crystal, symmetry, functional, plasma frequency of the Drude term [eV]
copper zinc germanide (CuZnGe), "F4̄3m, cubic", "r2SCAN, from the optical spectrum", 8.16
niobium selenide (Nb₂Se₃), "P2₁/m, monoclinic", "r2SCAN, from the optical spectrum", 1.75